DFT results

At the PBEsol level, Ra4Ba2As3I3 (P-1, No. 2) (remark: doubtful) shows an effective mass of electrons of 0.44 m0. At the TASK level, AlGaB2Sb4 (Cm, No. 8) (remark: doubtful) shows an effective mass of electrons of 0.26 m0. According to PBEsol, Al4P3As (Pmm2, No. 25) has an effective mass of electrons of 0.30 m0. According to N12-SX, RbVN2 (Fd-3m) has an effective mass of electrons of 0.29 m0. At the r2SCAN level, YLaLi2Te4 (P2/m, No. 10) (remark: doubtful) shows an effective mass of electrons of 0.44 m0. According to PBEsol, RhK2O2F (P-3m1, No. 164) (remark: doubtful) has an effective mass of electrons of 4.41 m0. According to r2SCAN, Na2PbSnCl6 (R3) has an effective mass of electrons of 1.14 m0. According to PBEsol+D3(BJ), KGeH3 (potassium germyl) (P21/m, No. 11) has an effective mass of electrons of 0.63 m0.